Calculated properties

Formula; Case; Functional; Remark; Energy of the heaped or upright form less the flat-lying form [eV]
2-atom Rh cluster on the bare TiN(100) surface; no chemical reaction with the support; DFT-PBEsol; the same calculation in r2SCAN+rVV10 missed its lab check; 2.13
a 4-atom Rh cluster on bare MgO(100); unreacted with the surface; HSE06+D3(BJ)//r²SCAN+rVV10; the same calculation in r2SCAN+rVV10 missed its lab check; 0.03
W_3 on clean α-MoO3(010); no chemical reaction with the support; r²SCAN+rVV10; "this method missed its lab check; an atom lies within the surface; may include a change of the surface itself; rests on an intact structure that is metastable against reacting with the surface; the flat form isn't level"; -0.37
4-atom Mo cluster on hydroxylated monoclinic HfO2(-111), with 2.3 terminal OH and 2.3 bridging OH per nm²; no chemical reaction with the support; HSE06+D3(BJ)//r²SCAN+rVV10; "the same calculation in r2SCAN+rVV10 missed its lab check; rests on an intact structure that is metastable against reacting with the surface; the program warned about an electronic state"; -0.08
6-atom W cluster on bare WC(0001), ending in W; no chemical reaction with the support; RPBE; "the same calculation in r2SCAN+rVV10 missed its lab check; a larger cell may hold a lower, longer shape"; 0.95
cluster of 2 Mo atoms on the clean β-Si3N4(0001) surface; no chemical reaction with the support; HSE06+D3(BJ)//r²SCAN+rVV10; "the same calculation in r2SCAN+rVV10 missed its lab check; an atom lies within the surface; the program warned about an electronic state; the surface is metastable, as it has a lower form; the flat form isn't level"; -0.34
6-atom Ir cluster on the bare TaC(100) surface; no chemical reaction with the support; DFT-PBEsol; the same calculation in r2SCAN+rVV10 missed its lab check; -0.10
a 6-atom Ti cluster on a free monolayer of MoS2, with one top S in 16 missing; unreacted with the surface; DFT-PBEsol; "the same calculation in r2SCAN+rVV10 missed its lab check; rests on an intact structure that is metastable against reacting with the surface; the flat form isn't level"; 0.28
supported W_4 cluster on bare c-TaN(100) with a distorted substrate; no chemical reaction with the support; DFT-PBEsol; "the same calculation in r2SCAN+rVV10 missed its lab check; rests on an intact structure that is metastable against reacting with the surface; a soft, vacancy-free slab, unlike the real crystal"; 1.87
4-atom Rh cluster on CH3-terminated Si(111), with one CH3 per top-layer Si atom; no chemical reaction with the support; DFT-PBEsol; "the same calculation in r2SCAN+rVV10 missed its lab check; rests on an intact structure that is metastable against reacting with the surface; the flat form may be barely stable, or a saddle; the flat form isn't level"; -2.60
6-atom Pt cluster on the bare GaN(10-10) surface; no chemical reaction with the support; DFT-PBEsol; "the same calculation in r2SCAN+rVV10 missed its lab check; a larger cell may hold a lower, longer shape"; -0.11
a 4-atom Ru cluster on monolayer MoSe2; unreacted with the surface; r²SCAN+rVV10; "this method missed its lab check; the flat form isn't level"; -0.95
Ru_6 on clean α-Al2O3(0001); no chemical reaction with the support; rev-vdW-DF2; "the same calculation in r2SCAN+rVV10 missed its lab check; the flat form isn't level"; 0.31
adsorbed Ir cluster of size n = 6 on Cu(100); no chemical reaction with the support; RPBE; "the same calculation in r2SCAN+rVV10 missed its lab check; a larger cell may hold a lower, longer shape"; 1.31
Co_2 on monolayer h-BN; no chemical reaction with the support; r²SCAN+rVV10; this method missed its lab check; -0.42
Co_n cluster (n = 5) adsorbed on a 1T-phase HfS2 monolayer; no chemical reaction with the support; DFT-PBEsol; "the same calculation in r2SCAN+rVV10 missed its lab check; rests on an intact structure that is metastable against reacting with the surface; the flat form isn't level"; 1.73
Ti_2 cluster on monolayer WSe2; no chemical reaction with the support; HSE06+D3(BJ)//r²SCAN+rVV10; the same calculation in r2SCAN+rVV10 missed its lab check; 0.85
adsorbed Pd cluster of size n = 5 on Co(0001); no chemical reaction with the support; r²SCAN+rVV10; "this method missed its lab check; a larger cell may hold a lower, longer shape"; 1.23
a 4-atom Mo cluster on bare RuAl(110); unreacted with the surface; DFT-PBEsol; the same calculation in r2SCAN+rVV10 missed its lab check; 1.53
adsorbed Au cluster of size n = 6 on Pt(111); no chemical reaction with the support; DFT-PBEsol; "the same calculation in r2SCAN+rVV10 missed its lab check; a larger cell may hold a lower, longer shape"; 0.41
adsorbed In cluster of size n = 5 on W(110); no chemical reaction with the support; DFT-PBEsol; the same calculation in r2SCAN+rVV10 missed its lab check; 0.91
adsorbed Zn cluster of size n = 6 on Ru(0001); no chemical reaction with the support; DFT-PBEsol; "the same calculation in r2SCAN+rVV10 missed its lab check; a larger cell may hold a lower, longer shape"; 1.03
Co_2 cluster on monolayer WS2; no chemical reaction with the support; r²SCAN+rVV10; "this method missed its lab check; rests on an intact structure that is metastable against reacting with the surface"; 0.50
Mo_4 on α-cristobalite SiO2(101) with 4.9 F/nm²; no chemical reaction with the support; HSE06+D3(BJ)//r²SCAN+rVV10; "the same calculation in r2SCAN+rVV10 missed its lab check; rests on an intact structure that is metastable against reacting with the surface; the flat form isn't level"; -0.66